Q: What does mBEEF give for a neutral Te-on-Pb antisite defect (Te_Pb) (next to 1 S, 3 Se and 2 Te) in Pb4 S1 Se2 Te1 (P2/m) (32-atom cell, chemical potentials of the pure elements) (remark: doubtful: it includes the strain energy of another functional's geometry)?
A: The E_f is 1.54 eV.

Q: What does DFT (LDA) give for a neutral Bi vacancy (V_Bi) in Bi2 Mg1 Zr6 (P31m) (27-atom cell, chemical potentials of the pure elements) (remark: doubtful: it includes the strain energy of another functional's geometry)?
A: The E_f is 3.94 eV.

Q: What does r2SCAN+rVV10 give for a neutral Al self-interstitial (Al_i) in Al2 Ca1 Si2 (P6_3/mmc) (30-atom cell, chemical potentials of the pure elements)?
A: The E_f is 1.33 eV.

Q: What does DFT-r2SCAN give for a neutral W vacancy (V_W) (site 2 of 3) in ordered Ta0.2Nb0.8W (P4/mmm) (40-atom cell, chemical potentials of the pure elements)?
A: The E_f is 3.16 eV.

Task: estimate the SevenNet-l3i5 (machine-learned potential) result for a neutral Ge-on-Co antisite defect (Ge_Co) in Co1 Ge2 Nb1 (P4/nmm) (32-atom cell, chemical potentials of the pure elements).
Answer: E_f 1.25 eV

Q: What does r2SCAN+D3(BJ)-ATM give for a neutral Sr vacancy (V_Sr) in a sheet of Ca1 I6 Sr2 (45-atom cell, chemical potentials of the pure elements) (remark: doubtful: it includes the strain energy of another functional's geometry)?
A: The E_f is 7.96 eV.

Q: What does DFT-PBEsol give for a neutral Si-on-Ge antisite (3-fold site) in Pt3Pd3Ge2Si (P3) (27-atom cell, from the pure elements)?
A: The E_f is -0.61 eV.

Task: estimate the mBEEF result for a neutral Ge vacancy (V_Ge) (5-fold site) in Ca2 Cu4 Ge3 Pd1 (P-4m2) (30-atom cell, chemical potentials of the pure elements) (remark: doubtful: it includes the strain energy of another functional's geometry).
Answer: E_f 1.02 eV

Q: What does r2SCAN+rVV10 give for a neutral Fe vacancy (V_Fe) in Fe2 Ga1 O9 Sr3 (P-3m1) (45-atom cell, chemical potentials of the pure elements)?
A: The E_f is 8.16 eV.

Task: estimate the MACE-MPA-0 (machine-learned potential) result for a neutral Au vacancy (V_Au) in Au1 Bi1 Sr1 (P6_3/mmc) (24-atom cell, chemical potentials of the pure elements).
Answer: E_f 0.45 eV

Task: estimate the PET-OMat-S (machine-learned potential) result for a neutral Ge vacancy (V_Ge) (site 1 of 3) in C1 Ge7 (R3m) ((111) biaxial strain ε = -1.6%, 32-atom cell, Ge-rich limit).
Answer: E_f 1.06 eV

Task: estimate the SevenNet-l3i5 (machine-learned potential) result for a neutral Ge self-interstitial (Ge_i) in Ge3 In2 N8 Zn3 (Cmm2) (32-atom cell, chemical potentials of the pure elements).
Answer: E_f 2.74 eV